First-principles data

formula, symmetry, method, remark, mixing enthalpy with respect to Pm In₂Ga₃Sc₃N₈ and Pm In₂As₃Sc₃N₈ [meV/atom]
In₂Ga₂AsSc₃N₈, Pm, SCAN, doubtful: it includes the strain energy of another functional's geometry, 47.84